Calculated properties

crystal, system, method, CBM depth below vacuum [eV]
tin disulfide, "2D form, bilayer, 0° twist, S atop Sn", r2SCAN+D3(BJ), 5.39
gallium selenide, "2D form, bilayer, 180° twist, Se above a hollow site", PBE+D3(BJ), 3.96